Simulation summary

r²SCAN molecular dynamics run on hafnia, primary O recoil, monoclinic baddeleyite structure, axes a < b < c, β = 99°, bonded to 3 Hf, 192-atom cell at 0 K, kicked along [0.79 -1 0.68], 33° from pointing at a bonded neighbour, on a line that passes 1.0 Å from the O atom 2.6 Å ahead (remark: this method missed its lab check in oxides; from the kinematics of one head-on collision with a free atom) finished: minimum Xe ion energy to give the threshold recoil (for any lasting damage) = 73.3 eV, minimum electron energy to give the threshold recoil (for any lasting damage) = 177 keV
HSE06 hybrid DFT run on O vacancy with 2 H added, near the interface between amorphous SiO2 and the amorphous InGaZnO4 beneath it (model 2), d_int = 1.3 Å (in a-InGaZnO4, from interface #2) (remark: one site in one model; a lower structure may be missing; the passivant doesn't stay bonded at the defect; an unsure charge correction; not checked against measurements) finished: binding energy (positive if bound) relative to 2 separate atoms of interstitial H 5.0 Å into the amorphous InGaZnO4 (Fermi level at the VBM of amorphous InGaZnO4) = 0.03 eV, binding energy (positive if bound) relative to 2 separate atoms of interstitial H 5.0 Å into the amorphous InGaZnO4 (Fermi level at mid-gap of amorphous InGaZnO4) = 0.03 eV